Calculated properties

According to r2SCAN+rVV10, Sc3MgPtP5 (P3m1) has an atomic volume of 18.0 Å3/atom.
When LaPO4 (monazite, P21/c) is measured, the density is 5.08 g/cm³ (calculated from cell). According to r2SCAN+rVV10, LaPO4 (Cmcm) (no spin) has a mass per unit volume of 4.68 g cm⁻³ and a cohesive energy of 6.51 eV per atom.
According to DFT (r2SCAN), Zn3In2O4 (I-4m2) has a magnetic moment per atom of 0.00 Bohr magnetons per atom.
According to DFT (r2SCAN), monoclinic Sc<sub>2</sub>Re (Pm, #6) (remark: the magnetic order is undecided) has a magnetic moment per atom of 0.30 Bohr magnetons per atom.